AcIrCoO6 (P312) by r2SCAN -> spin polarisation in the vicinity of the Fermi level -22.39 %, maximum site-projected spin moment 1.299 μB
Ti$_{5}$NbC$_{2}$ (Pm, #6) by MS0 -> N(E) within ~0.4 eV of E$_{F}$ 0.749 states/eV per atom
AuGeP2 (I-42d), neutral Ge-on-P antisite, 32-atom cell by PBEsol -> N(E) within ~0.4 eV of E$_{F}$ 0.389 states/eV per atom
Ni$_{3}$Cu$_{3}$Al$_{2}$ (R3m, #160), Pt on the Cu site (PtCu) (next to 4 Al, 1 Cu and 3 Ni), 1 in 12 by r2SCAN -> N(E) within ~0.4 eV of E$_{F}$ 0.526 states/eV per atom